Calculated properties

r²SCAN run on Cr₄Ni₅Rh₄ (I4/m) finished: largest on-site spin moment (sphere-integrated) = 2.60 μ_B
r²SCAN run on Al₄Pd₂Sc₃ (C2/m) finished: CIE L* = 77, CIE a* = 2, CIELAB yellow-blue coordinate b* = 10, CIELAB chroma = 10